tri-α-PbO2-type zinc tantalate, W_Ta, 4c site (0, 0.44, 0.25), most favorable growth conditions for this defect by r2SCAN with HSE06 band edges => energy of formation for net charge +1 with the electron chemical potential at the VBM -3.28 eV, energy of formation for net charge 0 with the electron chemical potential at the VBM 0.48 eV, energy of formation for net charge -1 with the electron chemical potential at the VBM 5.09 eV
ferroelectric LiNbO3 in R3c, Nb on Li's site by r2SCAN with HSE06 band edges (remark: further charges may be stable) => emission linewidth at 300 K for hole capture by the +3 charge state 0.61 eV
CuAg2Rb3Cl8 in No. 12 by r2SCAN+U+rVV10 => convex hull distance ΔE_hull 73 meV/atom, theoretical density 3.52 g/cm^3
AlBa3P3 in No. 64 by HSE06 + spin-orbit coupling => a-axis electrical conductivity per relaxation time σ/τ of the undoped material at 600 K 8.6e-06 ×10¹⁸ per Ω m s, relaxation-time-normalized electrical conductivity of the undoped crystal parallel to the b axis at 600 K 2.1e-05 ×10¹⁸ per Ω m s, undoped electrical conductivity over relaxation time along the c axis at 600 K 2.6e-05 ×10¹⁸ per Ω m s
GaIrZr2 in No. 11, recoil-free γ-ray resonance absorption by iridium-193 by DFT-r2SCAN => ΔE_Q(Ir) 4.07 mm/s, electric field gradient (EFG) V_zz at iridium nuclei 26.4 ×10²¹ V/m², asymmetry parameter η of the Ir EFG tensor 0.04
Zr2PdSb3 in P-4m2 by DFT-r2SCAN => lowest plasmon frequency 16.49 eV
rhombohedral BiBa2SbO6, La_Ba, in the growth regime where the defect forms most readily by r2SCAN with HSE06 band edges => energy of formation for net charge +1 with the electron chemical potential at the VBM -0.64 eV, energy of formation for net charge -1 with the electron chemical potential at the VBM 4.47 eV
SnZnCu2Te2Se2 in No. 42 by r2SCAN+rVV10 => root-mean-square displacement of copper atoms along a at 298 K 0.131 Å, root mean square displacement (RMSD) of Cu along the crystallographic b axis at 298 K 0.134 Å, rms thermal displacement of Cu atoms parallel to c at 298 K 0.136 Å, root-mean-square displacement of zinc atoms along a at 298 K 0.124 Å, root mean square displacement (RMSD) of Zn along the crystallographic b axis at 298 K 0.121 Å, rms thermal displacement of Zn atoms parallel to c at 298 K 0.120 Å